Q: What does ωB97M-V//ωB97X-D3(BJ) give for gaseous Hf(EtCp)(NMe2)2 (name: bis(dimethylamido)(ethylcyclopentadienyl)hafnium) (remark: not checked against measurements)?
A: The vertical ionization energy is 5.33 eV and the adiabatic IP (cation undergoes rearrangement) is 4.87 eV.

Task: estimate the PBEsol + Kubo-Greenwood result for a random distribution of Al on the Mo sublattice of Mo in Im$\bar{3}$m, no. 229 (N$_{defects}$/N$_{sites}$ = 3.0/100, static ions, directional average) (remark: not checked against measurements).
Answer: residual (zero-temperature) resistivity 17.5 uOhm cm and residual resistivity per unit defect concentration 5.8 μΩ cm per % of sites

Q: What does DFT-LDA give for (Y, Ta)-codoped t-HfO$_{2}$ (P42/nmc) with dopants on 6.25% and 6.25% of cation sites, respectively (in-plane lattice fixed to the polar phase's (001) plane at -2% biaxial strain, most stable orientation of this phase, one Hf$_{28}$Y$_{2}$Ta$_{2}$O$_{64}$ special quasirandom structure) (remark: not checked against measurements; the tetragonal cell is distorted, and is tetragonal only on average)?
A: The smallest pseudocubic lattice constant is 4.889 angstrom, the intermediate pseudo-cubic cell parameter is 5.085 angstrom and the longest edge of the pseudocubic cell is 5.182 angstrom.

Task: estimate the r2SCAN with HSE06 band edges result for Rh at the Ga position (Rh$_{Ga}$) in CuAu-ordered GaAlAs$_{2}$ in P$\bar{4}$m2, no. 115 (alloy with ordered site occupancies, growth conditions best suited to forming the defect, μ_Rh − μ_Rh(elemental) = -1.3 eV, μ_Ga − μ_Ga(elemental) = -0.68 eV) (remark: the defect may not keep this charge in a larger cell; not checked against measurements).
Answer: defect formation energy of the -3 charge state for E$_{F}$ at the valence band edge 7.84 eV

Q: What does transition-state theory on r2SCAN+rVV10 give for the reaction WCl5 → WCl4* + Cl* at a full inhibitor layer of acetylacetone (enol) (bound by Hacac → C5H7O2* + ½ H2; 2.7 per nm²), less one molecule per cell, on clean W(110) (surface cell area 1.48 nm², p = 10 Pa) (remark: not checked against measurements; the product can fall back, so it assumes a further step that takes 1 s; with estimated vibrations)?
A: The log10 of the site-normalised net rate (s⁻¹) at 250 °C, parallel reactions not considered is -2.6, the log10 of the site-normalised net rate (s⁻¹) at 400 °C, parallel reactions not considered is -2.0 and the log10 of the site-normalised net rate (s⁻¹) at 550 °C, parallel reactions not considered is -1.6.

Q: What does r2SCAN+rVV10 give for the reaction OH* + aniline → NHPh* + H2O (surface group's replacement) on hydroxylated bixbyite In$_{2}$O$_{3}$(111) surface with a bridging OH density of 3.4 nm⁻² (1.78 nm² surface cell) (remark: the product isn't quite the equation's)?
A: The zero-point vibrational contribution to the energy of reaction, from isolated reactants to isolated products is -0.08 eV.

Q: What does rev-vdW-DF2//r2SCAN+rVV10 give for iPrOH adsorbed on fluorinated monoclinic HfO2(-111), with 18.3 F per nm² (coverage 0.76 per nm², intact) (remark: not checked against measurements; the surface is metastable, as it has a lower form; a bond of the surface opens)?
A: The adsorption energy (negative if bound) is -1.30 eV.

Task: estimate the DFT (PBEsol) result for an O vacancy in a stack of amorphous SiO$_{2}$ sandwiched between Ru(0001) electrodes, with an excess of 1.1 O per nm² (1.8 angstrom from the electrode's outer atomic plane at interface no. 2, bonding partners 2 Ru and 1 Si, 10.5×10¹³ per square centimetre) (remark: one site in one model; not checked against measurements).
Answer: formation energy at the metal gate Fermi level, chemical potential from O$_{2}$ molecules 4.01 eV, scavenging energy for moving this site's O to an interstitial site inside the electrode (negative = favourable) 4.94 eV and interface segregation energy of O from this site, nearer interface (negative if favourable) 0.92 eV

Task: estimate the RPBE on rescaled rev-vdW-DF2 geometries result for one S atom filling a single Ru vacancy 1.3 Å beneath the Al-terminated (100) facet of RuAl (remark: the same calculation in rev-vdW-DF2 missed its lab check on pure metals; metastable, as the impurity lies over 1 eV lower away from the site).
Answer: incorporation energy of S in place of Ru (vs. gaseous H$_{2}$S less H$_{2}$ for S, crystalline Ru for the removed atom) 2.31 eV and energy of segregation from the corresponding site 4.3 Å deep to this site (negative if favorable) 0.35 eV

Task: estimate the PBE0-D3(BJ)//ωB97X-D3(BJ) result for the gas-phase dissociative electron attachment e⁻ + C2F5I → CF3CFI + F⁻ (parent molecule: pentafluoroiodoethane) (remark: not checked against measurements).
Answer: thermochemical threshold at 0 K 1.48 eV

Q: What does transition-state theory on HSE06-D3(BJ)//r2SCAN+rVV10 give for the etch step *ZnF + HF(g) → *ZnF-F + H (on 1 O) (HF splitting its H-F bond) on fluorinated wurtzite ZnO(0001), with 5.6 bridging F per nm² (initial bonds (Å) of one O at the site: Zn 1.93, Zn 1.93, Zn 1.93, Zn 1.98, cell area (nm²): 1.08) (remark: not checked against measurements; a barrierless path may exist; the polar slab has an unscreened field)?
A: The base-10 logarithm of the reaction rate in s⁻¹ per unoccupied site, starting from the gaseous reactant at 1 Torr and 250 °C is -0.7, the base-10 logarithm of the reaction rate in s⁻¹ per unoccupied site, starting from the gaseous reactant at 1 Torr and 600 °C is 0.7, the log10 of the elementary-step rate constant in s⁻¹ from the adsorbed state at T = 25 °C is -8.9, the log10 of the elementary-step rate constant in s⁻¹ from the adsorbed state at T = 250 °C is 0.6 and the log10 of the elementary-step rate constant in s⁻¹ from the adsorbed state at T = 600 °C is 5.6.

Task: estimate the r2SCAN+rVV10 result for one CO molecule in organosilicate glass (SiCOH) with one methyl group to three Si (modelled as Si30C10O55H30) (at one cell's bottleneck, in a ring of 11 Si and 11 O atoms, centred 1.73 Å from the nearest atom of the undisturbed glass, closest contact O to H 2.29 Å, at the transition state) (remark: the glass is a bond-switching model).
Answer: sum of the net Bader charges of the molecule's atoms -0.03 e, bond length r of the molecule 1.141 angstrom, largest atomic displacement u$_{max}$ (glass atoms only) 1.13 angstrom and glass deformation energy E$_{def}$ 0.40 eV

Task: estimate the r2SCAN meta-GGA result for a Ga atom (bonded to 4 O; 3.92 Å from the defect) at an O vacancy (charge 0; the missing O was bonded to 3 In; nearest metals In at 1.6 Å, In at 2.0 Å, In at 2.2 Å, Ga at 3.0 Å and Zn at 3.2 Å) in amorphous phase of In-Ga-Zn-O with 4:2:3 cation stoichiometry (remark: not checked against measurements; a learned potential made the glass; with the core hole its sign may differ).
Answer: Ga 1s BE shift (initial state only) vs. mean Ga BE of the defect-free film 0.26 eV and Ga 1s BE shift (initial state only, same atom, defective minus pristine) 0.15 eV

Q: What does scalar-relativistic r2SCAN give for a two-atom system of uncharged As and Sr in free space (sign convention: + for a positive Sr end, state: lowest found)?
A: The dipole moment at a separation of 2.2 Å is 8.12 D and the dipole moment at a separation of 2.4 Å is 6.90 D.

Task: estimate the harmonic transition-state theory on RPBE//rev-vdW-DF2 result for the reaction Co(Me-amd)* → Co* + Me-amd* on Co/Si-terminated CoSi(100) (Me-amd: N,N'-dimethylacetamidinate).
Answer: log₁₀ of the forward rate constant k$_{f}$ (s⁻¹) at 200 °C 6.9, log₁₀ of the forward rate constant k$_{f}$ (s⁻¹) at 300 °C 8.0, log₁₀ of the forward rate constant k$_{f}$ (s⁻¹) at 400 °C 8.7 and lg(k$_{rev}$/s⁻¹) at 300 °C, site-normalised, unit coverages 9.0

Task: estimate the r2SCAN+rVV10 result for a supported Ti_2 cluster on 1L HfS$_{2}$ (1T polytype) (lowest-energy flat-lying configuration).
Answer: shortest Ti-Ti distance in the cluster 3.23 angstrom, min. distance to a surface sulfur atom 2.29 angstrom, sum of the Bader charges of the cluster atoms 2.39 e, m$_{s}$ of the cluster (Hirshfeld, net) 2.1 μ_B and adhesion energy from a single-point free-cluster reference at the supported geometry (positive if bound) 6.95 eV